Simulation summary

When the (10-10) surface of MgZnO2 (R-3m) (3.5 Å film) is calculated with PBE+D3, the ionization energy is 5.57 eV.
We ran rev-vdW-DF2 on a nanosheet of Cl2O2PbSn (#7) (1 layer) and found that its ionization energy is 7.14 eV.
When the (10-10) C2SiTi surface (#186) (8.4 Å film) is calculated with PBEsol, the ionization energy is 5.02 eV.
When the (11-20) surface of InBPSb (P3m1) (7.8 Å film) is calculated with r2SCAN, the ionization energy is 4.88 eV.